Computed values

Compound, Symmetry, Theory, Remark, Formation energy from the elements [eV per atom], observed
tetragonal molybdenum nickel silicide Mo3Ni2Si10, "I4/mmm, #139", PET-OMat-S (machine-learned potential), -, -0.21, -
tetragonal Pt-Ni-Cu compound PtNi4Cu5, "P4/mmm, #123", rev-vdW-DF2, -, 0.04, -
tetragonal cobalt nickel antimonide Co3Ni3Sb2, "P4mm, #99", LDA, -, -0.11, -
hexagonal zirconium monocarbide (ZrC), "P63mc, #186", PBEsol, -, -0.30, ZrC (Fm-3m): formation enthalpy -44.1 kcal/mol (298 K)
hexagonal aluminum nitride (AlN), "P-6m2, #187", PET-OMAD-S (machine-learned potential), doubtful: it includes the strain energy of another functional's geometry, -1.01, "AlN (P63mc): formation enthalpy -76.1 kcal/mol (298 K, dissociation pressure)"
SnSiO4, P-421m, LDA, doubtful: it includes the strain energy of another functional's geometry, -2.41, -
orthorhombic tantalum tungsten silicide TaW2Si6, "C222, #21", optB88-vdW, doubtful: it includes the strain energy of another functional's geometry, -0.19, -
monoclinic ordered Ga0.5Al0.5N, "Cm, #8", MACE-MPA-0+D3(BJ) (machine-learned potential), -, -1.09, -
TaMo2ReS8, Pmm2, PET-MAD-S 1.6+D3(BJ) (machine-learned potential), -, -1.05, -
trigonal cadmium lead telluride CdPb2Te3, "P-3m1, #164", PBE, -, -0.36, -
rhombohedral ordered Nb0.5Ta0.5WMo2, "R-3m, #166", PET-OMat-S (machine-learned potential), -, -0.11, -
tetragonal As2OSe2, "P4/nmm, #129", LDA, -, -0.34, -
trigonal indium gallium aluminum antimonide In2Ga3AlSb6, "P3m1, #156", PBEsol, -, -0.07, -
Sn2GeSiO8, Cmm2, r2SCAN, doubtful: it includes the strain energy of another functional's geometry, -2.08, -
trigonal SrGeCO, "P3m1, #156", SCAN, doubtful: it includes the strain energy of another functional's geometry, -0.83, -
Fe2PI, R-3m, MACE-MPA-0 (machine-learned potential), -, 0.03, -
monoclinic ordered SnS0.25Se1.75, "Pm, #6", PBE+D3(BJ), -, -0.23, -
hexagonal calcium zirconium iridium silicide CaZrIr6Si4, "P6/mmm, #191", PBE, -, -0.71, -
Nb5P6, P63/mcm, PBEsol, -, -0.75, -
NaMnF4, Cmmm, PW91, doubtful: it includes the strain energy of another functional's geometry, -2.69, -
trigonal Hg3S2Se, "P31m, #157", PET-OMat-S (machine-learned potential), -, -0.14, -
orthorhombic H2Mg2SiO5, "Imm2, #44", revTPSS, doubtful: it includes the strain energy of another functional's geometry, -2.22, -
orthorhombic InBAsSb, "Pmm2, #25", PBE, -, 0.29, -
rhombohedral Na-Pt-Pd compound Na4PtPd, "R-3m, #166", PBEsol, -, 0.20, -